Computed values

We ran r2SCAN on HSE06 geometries on antisite N on the B sublattice next to B-site Mg in hexagonal BN (q=0, S=1/2, approx. C1, expt. lattice) and found that its summed spin population Σρ(B) is 0.13 electrons, its summed spin population Σρ(Mg) is 0.01 electrons and its summed spin population Σρ(N) is 0.86 electrons.